DFT results

low-density a-InGaZnO4 model with ρ = 5.53 g·cm⁻³, Zn atom (neighbours O at 1.89 and 1.93 Å; H at 1.68 and 1.75 Å; nearest metal Ga at 3.15 Å; 1.68 Å from the defect) at an O vacancy holding two H (charge +1; as two H on metals; the missing O was bonded to 1 Ga and 2 Zn; nearest metals Zn at 1.8 Å, Ga at 2.2 Å, Zn at 2.5 Å, Zn at 3.3 Å and Ga at 3.7 Å) | LAK on r2SCAN geometries (remark: a learned potential made the glass; the structure isn't a minimum in HSE06; this form is never the stable one in HSE06) | s contribution to the local spin moment in the PAW sphere -0.012 electrons | on-site p spin magnetisation within the PAW radius 0.007 electrons | net spin of d character in the atom's projector augmented-wave sphere 0.057 electrons